At the r²SCAN level, pyrochlore V₂Y₂O₇ shows a theoretical band gap of 0.00 eV.